Computed values

Crystal  Space group  Case  Theory  Result  experiment
KNaAg2(NO3)2F2  Imm2  -  r²SCAN  heat of formation -1.02 eV/atom  -
ZrGe7  Pmma  -  r²SCAN  ρ 5.65 g cm⁻³; formation energy with respect to competing phases 131 meV atom⁻¹; cohesive energy 4.21 eV/atom; N(E_F) 0.25 per eV per atom  -
BaCoN  Cmcm  -  r²SCAN  energy of the lowest non-ferromagnetic order relative to the ferromagnetic state -225 meV per magnetic atom  -
MgN4Ta2  Pnma  -  r²SCAN  volume per atom 11.2 Å³ per atom  -
HfO5Zn3  P21/c  -  r²SCAN  heat of formation -2.33 eV/atom  -
GaPtSi2  Cmce  -  r²SCAN  ρ 8.42 g cm⁻³; formation energy with respect to competing phases 200 meV atom⁻¹; cohesive energy 4.69 eV/atom; N(E_F) 0.28 per eV per atom  -
α-Ca2O4Si  P-3m1  -  DD-RSH-CAM  calculated smallest vertical gap relative to the band gap E_g, both from DD-RSH-CAM 0.00 eV  -
Ni3Sn4  C2/m  (001) surface, no spin  r²SCAN  specific surface energy 0.98 J m⁻²  -
GdAlO2  P21/c  -  r²SCAN  heat of formation -3.01 eV/atom  -
Sr2LaScO5  C2  -  r²SCAN  volume per atom 15.5 Å³ per atom  -
CCaI  C2/m  -  r2SCAN+rVV10  calculated energy gap 2.48 eV  -
BrO6Si3  C2/m  -  HSE06  calculated smallest valence-to-conduction band separation at the same k-point 2.95 eV; calculated band gap in the presence of spin-orbit coupling 2.80 eV  -
Be2MgV  P4/mmm  -  r²SCAN  maximum local magnetic moment 1.48 μB; magnetization 0.00 T; magnitude of the spin polarisation of the Fermi-level density of states 0.00 %; energy of the lowest non-ferromagnetic order relative to the ferromagnetic state -17 meV per magnetic atom  -
Co3O5Te  P-1  -  r2SCAN+U+rVV10  volume per atom 12.4 Å³ per atom  -
GeRh2Sn6  P-3m1  -  r²SCAN  heat of formation -0.25 eV/atom  -
SnMoO4  C2  -  r²SCAN  heat of formation -1.86 eV/atom  -
Mn3O4Sr  P21  -  r2SCAN+U  heat of formation -2.23 eV/atom  -
Cu15Fe3N2O37Sc16Ti2  P-62m  -  r2SCAN+U  E(lowest collinear) − E(noncollinear) 32.8 meV per magnetic atom; noncollinear stabilization energy with the crystal structure held fixed 39.9 meV per magnetic atom; energy gain of noncoplanar order over the lowest coplanar or collinear state 0.0 meV per magnetic atom; energy gain ΔE of the lowest spin order identified, collinear or noncollinear, vs. the candidate's own order 32.8 meV per magnetic atom; angle between moments on the nearest non-collinearly aligned neighbours 120 °; net magnetic moment per magnetic atom with unconstrained spin directions 0.00 μB  -
MoO12V5  I41md  -  r2SCAN+U  maximum local magnetic moment 1.03 μB; magnetization 0.45 T; magnitude of the spin polarisation of the Fermi-level density of states 100 %; energy of the lowest non-ferromagnetic order relative to the ferromagnetic state 13 meV per magnetic atom  -
CuO  Pbcm  -  r2SCAN+U  ρ 6.52 g cm⁻³; formation energy with respect to competing phases 29 meV atom⁻¹  CuO (tenorite, C2/c): density = 6.515 g/cm³ (X-ray density from cell volume, diffraction)
Nb2Rb3S11  P21/c  -  HSEsol  net magnetic moment μ 0.00 μ_B/atom  -
B1 CaTe  -  no spin  r²SCAN  ρ 4.29 g cm⁻³; cohesive energy 4.10 eV/atom  CaTe (B1, Fm-3m): density = 4.33 g/cm³; CaTe (Fm-3m): cohesive energy = 662 kJ/mol (heats of formation)
HO2Ti  Pnma  -  r2SCAN+U  maximum local magnetic moment 0.66 μB; magnetization 0.00 T; energy of the lowest non-ferromagnetic order relative to the ferromagnetic state -16 meV per magnetic atom  -
Bi2O6W  Aea2  -  HSE06  calculated energy gap 3.55 eV  -